{"formula": "the reaction RuO2* → RuO* + O* on Ru(0001) precovered with 5.9 N per nm²", "case": "1.02 nm² cell", "xc": "rev-vdW-DF2", "remark": "this method puts whole depositions too far uphill", "reaction energy at infinite separation of the adsorbed species [eV]": -0.47}
{"formula": "Mo(110) (clean surface)", "case": "reaction PhPO3H2 → C6H6O3P* + H* (by O-H scission; PhPO3H2 = phenylphosphonic acid), 1.12 nm² supercell", "xc": "optB88-vdW//r²SCAN+rVV10", "remark": "not checked against measurements", "ΔE_rxn (separated reactants → adsorbed products) [eV]": -5.36}